Simulation summary

Formula, Symmetry, Case, Method, Remark, Result
CdSnN2, I-42d, on the lattice of CdGeN2, r²SCAN, -, lowest zone-centre optic mode frequency (negative when imaginary) 81.33 1/cm
orthorhombic HgO, -, +1% isotropic strain within the (001) plane, HSE06+D3, -, lowest zone-centre optic mode frequency (negative when imaginary) 37.12 1/cm
Sc2Hf2O7, C2/m, -, PBEsol, -, lowest zone-centre optic mode frequency (negative when imaginary) 32.77 1/cm; average high-frequency dielectric constant 4.018; static refractive index n(0) averaged over directions 2.005
B2PAs, P-4m2, under +3% shear between [100] and [001], r²SCAN, -, lowest zone-centre optic mode frequency (negative when imaginary) 260.9 1/cm; mean κ_lat (T = 300 K) 388.5 W/(m·K); κ_lat ⊥ c at 300 K 420.1 W/(m·K); c-axis lattice thermal conductivity at 300 K 325.4 W/(m·K); lattice thermal conductivity (κ_xx + κ_yy + κ_zz)/3 at 300 K with one isotope per element 414.6 W/(m·K)
Sn2MgS2Se, I4/mmm, -, PBEsol, -, lowest zone-centre optic mode frequency (negative when imaginary) 30.61 1/cm; photon energy at which the absorption coefficient reaches 10 μm⁻¹ 1.290 eV; optical reflectivity at a wavelength of 589 nm 48.96 %; refractive index n (λ = 589 nm) 4.766; extinction coefficient κ (λ = 589 nm) 2.026; refractive index n (λ = 193 nm) 1.502
Sn2Si3C3, Pm, -, PET-OMat-S (machine-learned potential), -, lowest zone-centre optic mode frequency (negative when imaginary) 66.74 1/cm
AuNiTi2, P4mm, -, PBEsol, -, lowest zone-centre optic mode frequency (negative when imaginary) 129.6 1/cm; ρ_ph(300 K) in the ab plane 19.49 uOhm cm; c-axis resistivity due to electron-phonon scattering at 300 K 31.59 uOhm cm; electron-phonon coupling strength λ 0.274; electron MFP at 300 K 6.248 nm
BaSb, P-62m, -, PBEsol, -, lowest zone-centre optic mode frequency (negative when imaginary) 52.30 1/cm; mean κ_lat (T = 300 K) 1.656 W/(m·K); κ_lat ⊥ c at 300 K 1.700 W/(m·K); c-axis lattice thermal conductivity at 300 K 1.566 W/(m·K); lattice thermal conductivity (κ_xx + κ_yy + κ_zz)/3 at 300 K with one isotope per element 1.659 W/(m·K)
monoclinic wolframite-type WCuO4, -, +3% isotropic strain within the (010) plane, r²SCAN, not the ground state, lowest zone-centre optic mode frequency (negative when imaginary) 75.23 1/cm
AuPdPtHf, I-4m2, -, BEEF-vdW, -, lowest zone-centre optic mode frequency (negative when imaginary) 97.92 1/cm
ScCdAsSe, R3m, -, LDA, -, lowest zone-centre optic mode frequency (negative when imaginary) 31.22 1/cm
TaPt, Cmcm, -, HSE12s, -, lowest zone-centre optic mode frequency (negative when imaginary) 88.06 1/cm
AlB3N3Sb, Cm, -, PET-OMat-S (machine-learned potential), -, lowest zone-centre optic mode frequency (negative when imaginary) -77.86 1/cm
SnNiCuSc, F-43m, -, HSE06, -, lowest zone-centre optic mode frequency (negative when imaginary) 112.1 1/cm
RhYSi, P4/nmm, -, PBEsol, -, lowest zone-centre optic mode frequency (negative when imaginary) 129.6 1/cm
SrBa2NAs, P4/mmm, -, r²SCAN, -, lowest zone-centre optic mode frequency (negative when imaginary) -68.10 1/cm